Calculated properties

ordered In<sub>0.4</sub>Ga<sub>0.6</sub>As [Cm]
functional: MACE-MPA-0+D3(BJ) (machine-learned potential)
Voigt–Reuss–Hill shear modulus: 25.76 GPa
isotropic Young's modulus in the Voigt–Reuss–Hill (VRH) scheme: 67.90 GPa
Voigt-Reuss-Hill Poisson ratio ν<sub>VRH</sub>: 0.318
empirically estimated Vickers hardness: 3.889 GPa
longitudinal wave velocity of the polycrystalline aggregate: 4.241 km/s
polycrystalline transverse sound velocity: 2.190 km/s

CoRu<sub>2</sub>Si<sub>6</sub> [Immm]
functional: PET-OMat-S (machine-learned potential)
Voigt–Reuss–Hill shear modulus: 59.65 GPa
isotropic Young's modulus in the Voigt–Reuss–Hill (VRH) scheme: 159.9 GPa
highest Gamma-point phonon wavenumber of the calculated cell: 426.1 1/cm

ordered ZnSe<sub>0.75</sub>Te<sub>0.25</sub> [Amm2]
functional: Stillinger-Weber (force field)
Voigt–Reuss–Hill shear modulus: 33.45 GPa
isotropic Young's modulus in the Voigt–Reuss–Hill (VRH) scheme: 87.35 GPa
Voigt-Reuss-Hill Poisson ratio ν<sub>VRH</sub>: 0.306
longitudinal wave velocity of the polycrystalline aggregate: 4.731 km/s
polycrystalline transverse sound velocity: 2.502 km/s
Debye temperature from elastic constants: 287.4 K

ordered Mg<sub>0.25</sub>Cd<sub>0.75</sub>O [Pm-3m]
functional: DFT (PBEsol)
Voigt–Reuss–Hill shear modulus: 58.26 GPa
isotropic Young's modulus in the Voigt–Reuss–Hill (VRH) scheme: 154.5 GPa
Voigt-Reuss-Hill Poisson ratio ν<sub>VRH</sub>: 0.326
longitudinal wave velocity of the polycrystalline aggregate: 5.627 km/s
polycrystalline transverse sound velocity: 2.857 km/s
Debye temperature from elastic constants: 412.2 K